{"formula": "Ta", "sg": "No. 229", "case": "C in an interstitial site at the mixed dislocation with b = (1/2)⟨111⟩ and a 71° angle between line and Burgers vector, Burgers vector b = 1/2⟨111⟩, ξ = ⟨111⟩, glide on (110), linear defect density of 1 per 8.5 Å", "xc": "DFT-PBEsol", "nearest-neighbor distance of C in the bulk [angstrom]": 2.04, "q_Löwdin(C), bulk [e]": -0.65}
{"formula": "AlAs", "sg": "No. 216", "case": "C_As at the As core of the 90° Shockley partial dislocation, Burgers vector 1/6⟨112⟩, line along ⟨110⟩, glide plane (111), core structure: glide set, with the double-period reconstruction, one defect per 16.1 Å of line", "xc": "DFT-r2SCAN", "shortest bond length of C at the dislocation core in the -1 charge state [angstrom]": 1.96, "Löwdin Q(C), core site, charge state -1 [e]": -1.09, "separation between the most favourable binding site and the centre of the dislocation core in charge state -1 [angstrom]": 4.3, "percentage excess in Voronoi volume, in the pristine core, at its preferred site in charge state -1 [%]": -6.1}